Mo (space group Im-3m), Bi substituting for Mo at a ⟨100⟩ edge dislocation, Burgers vector ⟨100⟩, line along ⟨011⟩, glide plane (011), one defect per 8.9 Å of line by PBEsol -> distance from Bi to its nearest atom (in the bulk) 2.80 Å, Löwdin charge of Bi (in the bulk) -0.01 e
GaAs (space group F-43m), Bi_As substitutional defect at a 30° Shockley partial with As core, Burgers vector 1/6⟨112⟩, line along ⟨110⟩, glide plane (111), core structure: glide set, with its core atoms paired along the line, one defect per 16.0 Å of line by r2SCAN -> distance from Bi to its nearest atom (in the bulk, charge 0) 2.64 Å, Löwdin charge of Bi (in the bulk, charge 0) 0.20 e, relaxation volume (in the bulk, charge 0) 15.7 Å³